First-principles data

Calculations on YbCuBi (P6$_3$mc) with r2SCAN yield a vibrational Helmholtz energy A$_{vib}$ at 50 K of 15 meV per atom, a vibrational Helmholtz energy A$_{vib}$ at 100 K of 7 meV per atom, a vibrational Helmholtz energy A$_{vib}$ at 200 K of -25 meV per atom, a vibrational Helmholtz energy A$_{vib}$ at 298 K of -69 meV per atom, a vibrational Helmholtz energy A$_{vib}$ at 600 K of -248 meV per atom and a vibrational Helmholtz energy A$_{vib}$ at 1000 K of -546 meV per atom.
Calculations on MgGaAlSe$_4$ (I$\bar{4}$) with r2SCAN+rVV10 yield a vibrational Helmholtz energy A$_{vib}$ at 50 K of 35 meV per atom, a vibrational Helmholtz energy A$_{vib}$ at 100 K of 30 meV per atom, a vibrational Helmholtz energy A$_{vib}$ at 200 K of 12 meV per atom, a vibrational Helmholtz energy A$_{vib}$ at 298 K of -18 meV per atom, a vibrational Helmholtz energy A$_{vib}$ at 600 K of -149 meV per atom and a vibrational Helmholtz energy A$_{vib}$ at 1000 K of -383 meV per atom.